r2SCAN+rVV10 predicts that CrGa31Sb24As8 in No. 8 has a shear modulus of 32 GPa and a Young's modulus of 82 GPa. r2SCAN+rVV10 predicts that the (10-14) facet of geikielite (magnesium titanate) in No. 148 has a surface energy of 1.36 J/m2. r2SCAN meta-GGA gives MgPd2In3 in No. 227 an energy of formation of -0.45 eV/atom. r2SCAN+U+rVV10 predicts that CrTiNbO6 in P42nm has a volume of 10.7 Å³/atom. Experiment gives La (hexagonal, P63/mmc) a density of 6.145 g/cm³ (293 K) and a cohesive energy of 4.47 eV per atom. r2SCAN meta-GGA predicts that hexagonal close-packed lanthanum (non-spin-polarized) has a density of 6.07 g/cm³, a cohesive energy of 3.90 eV/atom and a states at Fermi level of 1.759 per eV per atom. r2SCAN meta-GGA gives the (33-2) facet of MgHg12Cd11O24 in No. 12 an ionization energy of 5.32 eV. RPBE predicts that the (112) surface of LaNi2AsN in Cmcm has an adsorption energy of H by RPBE of -0.40 eV. r2SCAN meta-GGA gives LaRuGe in No. 129 a bulk modulus of 73 GPa. r2SCAN+rVV10 predicts that Pb4InTe5 in I4/mmm has a net moment of 0.00 μB/atom. HSE06 hybrid DFT gives SrOs2B2 in No. 139 a computed band gap of 0.00 eV. r2SCAN meta-GGA gives SrMg9Au2 in No. 141 a net moment of 0.00 μB/atom. HSE06 hybrid DFT gives a neutral vacant oxygen site in PbGa2O4 in No. 40 (O-rich limit) a defect formation energy of 3.76 eV. HSE06 hybrid DFT predicts that ZnBeGe2N4 in Pc has a computed least direct gap of 3.97 eV and a computed band gap with spin-orbit coupling of 3.97 eV. r2SCAN+rVV10 predicts that a neutral Ga vacancy in GaSn2Bi in I-42d has a change of the net moment by a vacancy of 0.00 μB. r2SCAN+rVV10 gives the (010) surface of CsTmHgS3 in Cmcm (remark: 4f levels left out) a semilocal electron affinity of 0.85 eV and a semilocal ionisation energy of 3.29 eV. r2SCAN+rVV10 gives yttrium borate (YBO3) in No. 63 a density of 4.53 g/cm³, an energy above competing phases of -75 meV/atom and a cohesive energy of 7.23 eV/atom.